| crystal | theory | perpendicular height of iridium measured from the outermost atoms of the clean surface [angstrom] | Ir off-centering distance [angstrom] | d$_{min}$(Ir–Ni) [angstrom] | d$_{min}$(Ir–Al) [angstrom] | Ir Bader charge [e] | maximum relaxation distance of any host atom [angstrom] |
|---|---|---|---|---|---|---|---|
| single Ir_Al defect 5.7 Å beneath the Al-terminated NiAl(100) surface | rev-vdW-DF2 | -5.67 | 0.06 | 2.59 | 2.71 | -1.35 | 0.15 |